With WC, we obtain for ZnRh₂Ba₂ (space group Immm) (remark: doubtful: it includes the strain energy of another functional's geometry) a formation energy of -0.26 eV/atom.

With HISS, we obtain for Bi₂CeLi₃ (space group P3̄m1) (-1.5% biaxial strain in the (10-10) plane) a net magnetic moment of 0.17 μB/atom.

Calculations on ZnAg3 (space group Pmmm) (on the lattice of MgAg3) with HSE yield a computed band gap of 0.00 eV.

Calculations on ordered Mg₀.₂₅Zn₀.₇₅Se (space group P4̄m2) with AM05 yield a mean electron effective mass of 0.12 m_e.